Computed values

We ran PBEsol on a carbon-on-nitrogen substitution (C<sub>N</sub>) (next to 4 Sc and 2 Y) in YSc<sub>6</sub>InN<sub>8</sub> (yttrium scandium indium nitride) in C2/m, no. 12 (1 in 16) (remark: doubtful) and found that its net spin magnetization integrated over the cell is 0.303 Bohr magnetons and its maximum site-projected spin moment is 0.142 Bohr magnetons.
We ran PBEsol on a barium-on-potassium substitution (Ba<sub>K</sub>) in K<sub>2</sub>NaMnCl<sub>6</sub> (potassium sodium manganese chloride) in I4/m, no. 87 (1 in 6) and found that its net spin magnetization integrated over the cell is 13 Bohr magnetons and its maximum site-projected spin moment is 3.943 Bohr magnetons.
When a zinc-on-lithium substitution (Zn<sub>Li</sub>) in Li<sub>2</sub>CrF<sub>6</sub> (lithium chromium fluoride) in P4<sub>2</sub>/mnm, no. 136 (1 in 8) is calculated with HLE17, the net spin magnetization integrated over the cell is 8.989 Bohr magnetons and the maximum site-projected spin moment is 2.486 Bohr magnetons.
When an antimony-on-tellurium substitution (Sb<sub>Te</sub>) (next to 4 Hg) in ordered Cd<sub>0.2</sub>Hg<sub>0.8</sub>Te in I-4, no. 82 (1 in 15) is calculated with rVV10 (remark: doubtful), the net spin magnetization integrated over the cell is 0.493 Bohr magnetons and the maximum site-projected spin moment is 0.040 Bohr magnetons.